DFT results

## MgZr2Be2 (P4/mbm)
DFT-r2SCAN results
computed E<sub>g</sub>: 0.0 eV

## Zn16Si7CO32 (Cm)
r²SCANh results
computed E<sub>g</sub>: 4.3 eV

## Ba7 O32 Tl1 W8 (I-4, #82)
B3LYP results
computed E<sub>g</sub>: 1.3 eV

## Li3PaSe4 (P2/c)
DFT-r2SCAN results
computed E<sub>g</sub>: 1.6 eV

## Cd1 Mg2 Se4 Zn1 (I-42m, #121)
DD-RSH-CAM with spin-orbit coupling results
computed E<sub>g</sub>: 3.3 eV

## Hg1 I3 Rb1 (P2<sub>1</sub>/c, #14)
r²SCAN+rVV10 results
computed E<sub>g</sub>: 2.5 eV

## Al1 Ba1 Ca1 Cl1 O3 (P4/nmm, #129)
DFT-HSE06 results
computed E<sub>g</sub>: 4.6 eV

## NdGaGe2O7 (P21/c)
r²SCAN+rVV10 results
remark: 4f levels left out
computed E<sub>g</sub>: 3.8 eV